First-principles data

Task: estimate the r2SCAN+rVV10+SOC result for a (0 0 1)-oriented surface of ordered Ge0.8Si0.2 (space group #141) (H-terminated 14.0 Å slab).
Answer: theoretical energy gap 1.0 eV
In experiments on bulk Ge0.8Si0.2 (alloy, Fd-3m), the band gap is 0.86 eV (single crystal).

Task: estimate the HISS result for Sc2Te3 (space group Immm).
Answer: theoretical energy gap 1.0 eV

Task: estimate the optB88-vdW result for the (100) surface of CaIrNiP2 (space group I-4m2) (5.9 Å film).
Answer: theoretical energy gap 0.0 eV

Q: What does HSE06+D3 give for a sheet of Hf2ZrS3Se3 (space group P31m) (3 layers)?
A: The theoretical energy gap is 1.4 eV.

Task: estimate the DFT-r2SCAN result for ScPtGa (space group #62).
Answer: theoretical energy gap 0.0 eV

Q: What does DFT-PBEsol give for a (0 1 0)-oriented surface of Hf3Zr6N (space group #36) (d_slab = 8.4 Å)?
A: The theoretical energy gap is 0.0 eV.

Q: What does DFT-PBEsol give for ZnVO3 (space group #2)?
A: The theoretical energy gap is 0.3 eV.

Q: What does HSEsol give for a (10-10)-oriented surface of BaMnP2S8 (space group #147) (d_slab = 10.0 Å)?
A: The theoretical energy gap is 1.4 eV.

Q: What does DFT-HSE06 give for Hf3Si (space group I-4)?
A: The theoretical energy gap is 0.0 eV.

Q: What does DFT-r2SCAN give for SrS3 (space group #41)?
A: The theoretical energy gap is 1.4 eV.

Task: estimate the DFT-HSE06 result for a (1 1 0)-oriented surface of ordered FrBr0.4I0.6 (space group #12) (d_slab = 10.1 Å).
Answer: theoretical energy gap 4.2 eV

Task: estimate the r2SCAN+D3(BJ) result for a (0 1 0)-oriented surface of ordered Sc0.6Ga0.4N (space group #71) (d_slab = 8.9 Å).
Answer: theoretical energy gap 1.3 eV

Task: estimate the r2SCAN+D3(BJ)+SOC result for a (0 1 0)-oriented surface of HfNb2Sn (space group #11) (d_slab = 3.6 Å).
Answer: theoretical energy gap 0.0 eV

Task: estimate the PBEsol+DMFT result for Sr2CuGe2O7 (space group #113).
Answer: theoretical energy gap 4.5 eV

Q: What does DFT-HSE06 give for a (11-20)-oriented film of Mg2InN (slab thickness of about 8 Å, indexed in the ordered cell, In atoms nearest the surface replaced with Tl)?
A: The theoretical energy gap is 0.0 eV.

Q: What does r2SCAN+SOC give for Th2N2Se (space group #164)?
A: The theoretical energy gap is 1.6 eV.